First-principles data

Formula; Space group; Case; Theory; Remark; Result
CsTaTeO6; P4_122, #91; -; PBEsol; -; volume 15.3 Å³ per atom
GeSi5; Cmc21; -; HSE06+D3; -; net magnetic moment 0.00 μB per atom
ZnBe2N2; P-3m1, #164; -; HSE06 with spin-orbit coupling where it matters, over all directions; -; mean electron effective mass 0.68 electron masses
Ni5InTe2; I4/mmm, #139; -; r2SCAN; -; "share of the equilibrium shape on its main form of face 89 %; flatness of the equilibrium shape 15.02; elongation of the equilibrium shape 1"
TiSi (110) surface; P2_13, #198; -; r2SCAN; -; surface energy 1.39 J/m²
Zr4TaMoC2N2; Pmma; -; r2SCAN; -; "density 8.46 g/cm³; energy above competing phases 70 meV/atom; cohesive energy 7.31 eV/atom; states at Fermi level 0.29 per eV per atom"
LiPt2Al; P4/mmm; -; r2SCAN; -; "density 13.12 g/cm³; energy above competing phases 48 meV/atom; cohesive energy 5.10 eV/atom; states at Fermi level 0.19 per eV per atom"
MnPdAu (-211) surface; P1, #1; -; r2SCAN; -; surface energy 1.32 J/m²
LuB3C3; P-62m, #189; -; r2SCAN; -; formation energy -0.35 eV per atom
Ru2TaSn; I4/mmm, #139; -; r2SCAN; -; bulk modulus 244 GPa
KBa7Cu4(AsO4)7(SO4); Pm, #6; -; HSE06; the magnetic order is undecided; net magnetic moment 0.00 μB per atom
Be2SnSiAs4; Pc, #7; -; r2SCAN; -; volume 20.6 Å³ per atom
Cu17AlP9 (010) surface; Pmm2, #25; -; r2SCAN; -; "adsorption energy of H2O by r2SCAN -0.57 eV; adsorption energy of NH3 by r2SCAN -0.96 eV; adsorption energy of H2O less that of NH3 by r2SCAN 0.39 eV"
SrLaZnSbO6; Pc, #7; -; HSE06; -; calculated band gap 4.34 eV
La2Tm3Ru2 (110) surface; C2/c, #15; -; PBEsol; -; surface energy 1.07 J/m²
Na6HgTe3; P4/nmm, #129; -; r2SCAN+rVV10; -; net magnetic moment 0.00 μB per atom
InGa2Al3As6; C222, #21; -; HSE06; -; "calculated least direct gap 1.79 eV; calculated band gap with spin-orbit coupling 1.69 eV"
NbMo6S8; P1, #1; -; r2SCAN; -; net magnetic moment 0.00 μB per atom
LiBe2BO4; Pc; (010) surface; r2SCAN; -; surface energy 1.09 J/m²
Nb12Al5SiC6; P-62m, #189; -; r2SCAN; -; volume 14.4 Å³ per atom
LiBaPd (001) surface; Pnma, #62; -; r2SCAN; -; surface energy 0.56 J/m²
Ta2Ru3 (001) surface; I4/mmm, #139; slab: large; RPBE; -; adsorption energy of H by RPBE -0.37 eV
AlSi6C7H; P-3m1; -; r2SCAN+rVV10; -; formation energy -0.24 eV per atom
TaBO4; I41/amd; interstitial Cu; the study of a defect (r2SCAN, against HSE06's band edges); -; "defect's formation energy in mid-gap, under the growth that favours it 3.69 eV; mid-gap cost of interstitial Cu from its element 3.69 eV"
Lu6FeV5O24 (100) surface; I-4m2, #119; on: anion; r2SCAN+U; -; adsorption energy of H on an anion -2.19 eV
WAl3; C2/m, #12; -; r2SCAN; -; calculated band gap 0.00 eV
Ba6NiBi2; Amm2, #38; -; r2SCAN; -; "largest atomic moment 0.48 μB; magnetisation 0.00 T; size of the spin polarisation at Fermi level 0.00 %; lead of parallel spins over the best other order -48 meV per magnetic atom"
CuP15; P2_1/c, #14; -; the study of doping limits (r2SCAN, against HSE06's band edges); -; "p-type doping limit above the valence-band top 0.29 eV; n-type doping limit below the conduction-band bottom 0.56 eV; lower doping limit 0.29 eV"
LaMnGe; P4/nmm, #129; -; r2SCAN; -; formation energy -0.68 eV per atom
Y4Ru3Pt9; Pm-3m, #221; -; r2SCAN; the magnetic order is undecided; "largest atomic moment 0.42 μB; magnetisation 0.00 T; size of the spin polarisation at Fermi level 0.00 %; lead of parallel spins over the best other order -3 meV per magnetic atom"
ScTiFe4; F-43m; -; r2SCAN; -; formation energy -0.21 eV per atom
CaNiN; P4_2/mmc, #131; -; OFR2; -; "density 4.33 g/cm³; states at Fermi level 0.43 per eV per atom"